DFT results

r²SCAN gives Ga2RuO5 (P2/m) a volume of 10.5 Å³/atom.